With r2SCAN+rVV10, we obtain for the etch step (*Ge)2(*GeCl)GeCl + NH3(g) → (*Ge)2(*GeCl)Ge(NH2) + HCl(g) (NH3 replacing Cl) on Ge(100)-(2×1), with one Cl on each dimer atom (1.28 nm² cell) a change in outward dipole moment per cell after the reaction step and removal of any gaseous product, relative to the surface before the step of 0.21 e Å. Calculations on the gas-phase reaction Hf(CF3)(OMe)3 → Hf(CF3)(OMe)2 + OMe with a collision-limit estimate on CCSD(T)//PBE0-D3(BJ) (remark: not checked against measurements; a species has a lower, rearranged form) yield a log10(k∞,max/s⁻¹) at 200 °C of -38.8, a log10(k∞,max/s⁻¹) at 300 °C of -28.5 and a log10(k∞,max/s⁻¹) at 400 °C of -21.2. Calculations on the reaction Si-Si + H2 → Si-H + H-Si of one molecule with one Si-Si bond in a-Si:H with 10 at.% H (H12Si108 model) (min. found across such bonds) with r2SCAN+rVV10 (remark: barely checked against measurements; a learned potential made the glass; some cells of the glass have a lower form; probably about 0.2 eV too low, to judge by coupled cluster on molecules) yield a transition-state energy relative to the gas-phase molecule and pristine glass of 0.87 eV. Calculations on an O atom (bonded to 3 In and 1 Ga at 1.88 to 2.20 Å) in amorphous In-Ga oxide (In:Ga = 3:1) (defect-free, quenched sample 3) with r2SCAN with semicore states (remark: such values missed their lab check; a learned potential made the glass) yield a nuclear quadrupole coupling constant C_Q of ¹⁷O of 2.93 MHz.